Computed values

Calculations on HoB3O6 (No. 148) with r²SCAN+rVV10 yield a formation energy of -2.92 eV per atom.